With DFT-PBEsol, we obtain for Be2SSe (space group P-4m2) (+0.8% uniaxial strain along [110]) a strain energy per atom of 0.288 meV/atom and an applied uniaxial stress (σ > 0 for tension) of 0.893 GPa.
Calculations on InGa5P3Sb3 (space group P3m1, No. 156) with DFT-PBEsol yield a volume per atom of 25.0 A^3/atom.
With PET-MAD-S 1.6 (machine-learned potential), we obtain for Au2CuZn4 (space group R-3m) a C44 of 12.88 GPa, a ν_VRH of 0.437, a polycrystalline P-wave velocity of 3.260 km/s, a polycrystalline shear wave velocity of 1.093 km/s and a θD from the mean sound velocity of 147.3 K.
With DFT-PBEsol, we obtain for Pt8B3C (space group P4/mmm) a formation enthalpy of 0.17 eV atom⁻¹.
With DFT-PBEsol, we obtain for TaCu2In (space group Fm-3m, No. 225) (+3% (110) biaxial strain) (remark: without LO-TO splitting) a highest optical phonon frequency at Γ of 192 cm^-1.
Calculations on zinc blende HgSe (+1% (110) biaxial strain) with Stillinger-Weber (force field) yield a strain energy per atom of 1.408 meV/atom and an average in-plane stress (tensile positive) of 0.798 GPa.
Calculations on Ag2CdGeSe2Te2 (space group C2, No. 5) with DFT-HSE06 yield a theoretical direct gap Eg,dir of 0.733 eV.
Calculations on InAl2NAs2 (space group Immm, No. 71) with PET-OMAD-S (machine-learned potential) yield a formation enthalpy of -0.15 eV atom⁻¹.
With MACE-MPA-0 (machine-learned potential), we obtain for In2Ga3P3S3 (space group Pmm2, No. 25) a B0 of 48 GPa.
With r2SCANh, we obtain for Sn2Te5 (space group C2/m) a theoretical direct gap Eg,dir of 1.179 eV.
Experiment gives unstrained Cu2ZnSiS4 (wurtz-stannite, Pmn21) a smallest direct gap of 3.32 eV (300 K). Calculations on Cu2ZnSiS4 (space group Pmn2_1, No. 31) (+2.25% axial strain in the [001] direction) with RS-DDH yield a theoretical direct gap Eg,dir of 2.614 eV.
With DFT (LDA), we obtain for TaSnSe2 (space group P-6m2, No. 187) a volume per atom of 22.3 A^3/atom.